formula & space group & functional & result \\
\hline
Mg2Al2Se5 & #164 & PBEsol+D3(BJ) & lowest q = 0 optical phonon frequency ν_opt (minus sign if imaginary) 39.18 1/cm \\
MgZrIrIn & #216 & GGA-PBEsol & calculated band gap 0.76 eV \\
Au2ZnGeSe4 & #121 & HSE & calculated band gap 0.00 eV \\
In4P3As & #156 & GFN1-xTB (tight binding) & incompressibility 64 GPa \\
SrInAlSe4 & #125 & GGA-PBEsol & Debye temperature derived from elastic moduli 211.9 K \\
Nb2W3Ta4 & #164 & HSE12s & density of electronic states g(E) within roughly 0.2 eV on either side of the Fermi level 0.802 states/eV per atom \\
MgZnPtO4 & #74 & r²SCAN & relative permittivity εr (electronic contribution, averaged over directions) 4.882; orientationally averaged refractive index in the long-wavelength limit 2.209 \\
Ta2In & #139 & HSE & lowest q = 0 optical phonon frequency ν_opt (minus sign if imaginary) 145.4 1/cm \\